DFT results

Crystal, Case, Theory, Remark, Result
single Na adatom on the uncovered anatase TiO2(101) surface, -, transition-state theory on PBEsol with r2SCAN+rVV10's prefactor, the same calculation in r2SCAN+rVV10 missed its lab check on barriers, per-path rate constant for hopping in the direction with the second-lowest barrier at 25 °C 0.00032 s⁻¹; per-path rate constant for hopping in the direction with the second-lowest barrier at 100 °C 0.64 s⁻¹; per-path rate constant for hopping in the direction with the second-lowest barrier at 250 °C 3600 s⁻¹; per-path rate constant for hopping in the direction with the second-lowest barrier at 400 °C 440000 s⁻¹
the reaction AlH(CH3)* → Al(CH3)* + H* on Al-terminated D023-ZrAl3(110), -, harmonic transition-state theory on optB88-vdW//rev-vdW-DF2, the same calculation in rev-vdW-DF2 missed its lab check on barriers, "200 °C forward rate constant, log10(k/s⁻¹) 11.2; 300 °C forward rate constant, log10(k/s⁻¹) 11.7; 400 °C forward rate constant, log10(k/s⁻¹) 12.0; 300 °C reverse rate constant per site at unit coverages, log10(k/s⁻¹) 12.0"
amorphous In-Zn mixed oxide with a molar In-to-Zn ratio of 1:3, "O atom (bonded to 4 Zn at 1.92 to 2.07 Å), pristine, quenched model 7", LAK on r2SCAN geometries, "such values missed their lab check; a learned potential made the glass; the sign means little, as η is near 1", ¹⁷O C_Q -1.98 MHz
H2* → 2 H* on MeCp-precovered Ru(0001) (2.5 MeCp nm⁻²), lateral cell area: 1.59 nm², rev-vdW-DF2, not checked against measurements; an adsorbed state may be short-lived, ΔrE for separately adsorbed species -0.84 eV
"hydroxylated monoclinic ZrO2(-111), with 4.5 bridging OH per nm²", "C atom (bonded to 3 H and N; one of 2 alike) of intact adsorbed HNMe2, coverage 0.75 per nm²", r2SCAN ΔSCF on r2SCAN+rVV10 geometries, not checked against measurements, C 1s BE shift from C bonded to 3 H and N in gas-phase Me2NH -0.76 eV; initial-state part of the C 1s shift (relative to C bonded to 3 H and N in gaseous HNMe2) 0.65 eV; final-state (screening) part of the C 1s shift (relative to C bonded to 3 H and N in gaseous HNMe2) -1.41 eV
polar orthorhombic (Pca21) HfO2 with Ba on 3.12% of the cation sites and Ta on 6.25% of the cation sites, "stress-free, one quasi-random Hf29Ta2BaO64 cell, lowest unconstrained path found for polarization reversal in 32 formula units", HSE06 on r2SCAN+rVV10 geometries, -, calculated bandgap energy (at the transition state) 5.18 eV
reactant complex (RC) of the protolysis Nb(NH2)3F2(g) + NH3(g) → Nb(NH2)4F(g) + HF(g), total electron spin 0, ωB97X-D3(BJ), -, Nb-F bond length (bond that breaks during the reaction) 1.94 Å; Mayer bond order of the Nb–F bond broken in the reaction 0.81; H-N bond length (bond that breaks during the reaction) 1.02 Å; Mayer bond order of the H–N bond broken in the reaction 0.96; niobium–nitrogen distance for the bond that the reaction forms 2.38 Å; MBO of the Nb–N bond that forms in the reaction 0.35
amorphous In-Zn oxide (In:Zn = 1:2), "O atom (bonded to 2 In and 2 Zn; 3.37 Å from the defect) at interstitial H (charge +1; as a hydroxyl; nearest metals In at 2.5 Å, In at 2.5 Å, In at 2.6 Å, In at 2.7 Å and In at 3.5 Å)", r²SCAN, "such values missed their lab check; a learned potential made the glass; includes a lasting rearrangement of the glass; the sign means little, as η is near 1", ¹⁷O C_Q -1.92 MHz; quadrupole asymmetry parameter η 0.93